DFT results

1. SnGe2(100) surface (C2/m), H-terminated 9.0 Å slab: WC electron affinity χ 4.00 eV
2. InGaAlP3(110) surface (Cmc2_1), d_slab = 7.7 Å: r²SCAN electron affinity χ 3.62 eV
3. magnesium indium selenide(101) surface (I-42m), d_slab = 5.2 Å: GGA-PBEsol electron affinity χ 4.69 eV
4. CuAsO2 (P-1), sheet, 2 layers: PBEsol+D3(BJ) electron affinity χ 3.12 eV
5. SrS2O6 (R3), sheet, 3 layers: GGA-PBEsol (remark: doubtful) electron affinity χ 2.44 eV
6. SnZnGe2O6(010) surface (C2/c), d_slab = 10.2 Å: HISS electron affinity χ 3.47 eV
7. ZnAlPS, slab cut parallel to the (11-20) plane, ca. 13 Å thick, in the ordered crystal's own setting, outermost P sites occupied by Sb: HSE electron affinity χ 3.74 eV
8. thallium cobalt trichloride(10-10) surface (P6_3/mmc), d_slab = 17.6 Å: r²SCAN electron affinity χ 4.53 eV
9. Sc2S2Te(010) surface (Immm), d_slab = 7.6 Å: HSE electron affinity χ 3.81 eV
10. scheelite-type lithium scandium tetrafluoride(001) surface, d_slab = 5.0 Å: r²SCAN electron affinity χ 2.21 eV
11. ZnTiO3 (P-1), (010) surface, 9.7 Å film: LDA electron affinity χ 4.20 eV
12. Cd2HgTe3(010) surface (Imm2), d_slab = 13.8 Å: r²SCAN electron affinity χ 4.14 eV